At the transition-state theory on r²SCAN+rVV10 level, the reaction [C2H3O2]* + Hf(NMe2)4 → NMe2* + [C2H3O2]Hf(NMe2)3* (Hf(NMe2)4 = tetrakis(dimethylamido)hafnium) at a full inhibitor layer of acetic acid (bound by AcOH → C2H3O2* + ½ H2; 6.7 per nm²), less one molecule per cell, on bare copper(111) (cell footprint 1.48 nm², gas pressure set to 10 Pa) (remark: not checked against measurements; from a constrained structure, not a true saddle; the product can fall back, so it assumes a further step that takes 1 s; the top may be a constrained point on the way into the layer; with estimated vibrations) shows a log10 of the site-normalized net reaction rate in s⁻¹ at 150 °C, with competing channels neglected of -7.2, a log10 of the site-normalized net reaction rate in s⁻¹ at 250 °C, with competing channels neglected of -9.4 and a log10 of the site-normalized net reaction rate in s⁻¹ at 350 °C, with competing channels neglected of -10.8.
At the transition-state theory on r²SCAN+rVV10 level, the reaction O-H* + MoOF4 → O-MoOF3* + HF at a full inhibitor layer of acetic acid (bound by AcOH + OH* → C2H3O2* + H2O; 3.4 per nm²) on amorphous SiO<sub>2</sub> film surface with an areal OH density of 4.1/nm² (cell footprint 1.45 nm², gas pressure set to 10 Pa) (remark: not checked against measurements; one patch of a glass that a learned potential made; the slab has a lower form; with estimated vibrations) shows a log10 of the site-normalized net reaction rate in s⁻¹ at 250 °C, with competing channels neglected of -6.9, a log10 of the site-normalized net reaction rate in s⁻¹ at 400 °C, with competing channels neglected of -5.5 and a log10 of the site-normalized net reaction rate in s⁻¹ at 550 °C, with competing channels neglected of -4.6.
According to transition-state theory on optB88-vdW//r²SCAN+rVV10, the reaction Ru(EtCp)(dmpd) → Ru(dmpd)* + EtCp* (Ru(EtCp)(dmpd) = (2,4-dimethylpentadienyl)(ethylcyclopentadienyl)ruthenium) at a full inhibitor layer of acetylacetone (enol) (bound by Hacac → C5H7O2* + ½ H2; 3.4 per nm²) on pristine (100) surface of TiN (cell footprint 1.78 nm², gas pressure set to 10 Pa) (remark: not checked against measurements; a surface atom is drawn up, over an unknown barrier; from a constrained structure, not a true saddle; its electronic state is in doubt; the final products' energy is unknown; with estimated vibrations) has a log10 of the site-normalized net reaction rate in s⁻¹ at 150 °C, with competing channels neglected of -58.1, a log10 of the site-normalized net reaction rate in s⁻¹ at 250 °C, with competing channels neglected of -47.2 and a log10 of the site-normalized net reaction rate in s⁻¹ at 350 °C, with competing channels neglected of -39.8.
At the transition-state theory on rev-vdW-DF2//r²SCAN+rVV10 level, the reaction [CHO2]* + Hf(NMe2)4 → NMe2* + [CHO2]Hf(NMe2)3* (Hf(NMe2)4 = tetrakis(dimethylamido)hafnium) at a full inhibitor layer of HCOOH (bound by HCOOH → CHO2* + ½ H2; 7.4 per nm²), less one molecule per cell, on bare tungsten(110) (cell footprint 1.48 nm², gas pressure set to 10 Pa) (remark: not checked against measurements; an unconfirmed saddle; the product can fall back, so it assumes a further step that takes 1 s; with estimated vibrations) shows a log10 of the site-normalized net reaction rate in s⁻¹ at 150 °C, with competing channels neglected of -21.6, a log10 of the site-normalized net reaction rate in s⁻¹ at 250 °C, with competing channels neglected of -18.8 and a log10 of the site-normalized net reaction rate in s⁻¹ at 350 °C, with competing channels neglected of -17.6.